Calculated properties

PBE+D3(BJ) run on Bi4Te5Se [R3m, No. 160] (remark: doubtful: the cell and its end members may not have kept one structure) finished: energy of mixing ΔE_mix (reference states: Bi2Te3 and Bi2Se3, both in space group R-3m) = 9.106 meV/atom
PBE+D3(BJ) run on Bi4TeSe5 [R3m] (remark: doubtful: the cell and its end members may not have kept one structure) finished: energy of mixing ΔE_mix (reference states: Bi2Te3 and Bi2Se3, both in space group R-3m) = -2.369 meV/atom